{"compound": "Ge3 Si3 V1 W2", "space_group": "I4mm, #107", "system": "Ge-site Al (next to 1 Ge, 4 Si, 1 V and 4 W), substituted fraction x = 1/12", "method": "DFT (r2SCAN)", "density of states N(E) averaged over approximately EF ± 0.4 eV [states/eV per atom]": 0.281}
{"compound": "HgCN2 (mercuric cyanamide)", "space_group": "P2_1/c, #14", "system": "C-site As, substituted fraction x = 1/8", "method": "rVV10", "remark": "doubtful: the cell isn't fully relaxed", "ΔE_sub [eV]": 2.74}
{"compound": "As1 Cd1 Ge1 P1", "space_group": "Cc, #9", "method": "hybrid DFT (HSE06)", "volume per atom [Å3/atom]": 23.8}
{"compound": "Hf5 Mg1 N6", "space_group": "C2/m, #12", "system": "(0 1 0) slab, t_film = 14.2 Å", "method": "DFT (PBEsol)", "density of states N(E) averaged over approximately EF ± 0.2 eV [states/eV per atom]": 0.350}
{"compound": "Pd25Ge9", "space_group": "P-3", "system": "Sb substituting for Ge (8-fold site), 1 in 9", "method": "DFT (r2SCAN)", "density of states N(E) averaged over approximately EF ± 0.4 eV [states/eV per atom]": 0.397}
{"compound": "Al1 Cu6 Ti3", "space_group": "Amm2, #38", "method": "GAM", "remark": "doubtful: it includes the strain energy of another functional's geometry", "formation enthalpy [eV per atom]": -0.02}
{"compound": "Fe2NiAs", "space_group": "I-4", "system": "(100) surface, 9.1 Å film", "method": "hybrid DFT (HSE06)", "magnetic moment [μ_B/atom]": 1.62}
{"compound": "Mo2 Nb4 W3", "space_group": "P-3m1, #164", "system": "(10-10) slab, t_film = 7.8 Å", "method": "hybrid DFT (HSE06)", "remark": "doubtful: it includes the strain energy of another functional's geometry", "surface energy per unit area [J/m2]": 3.36}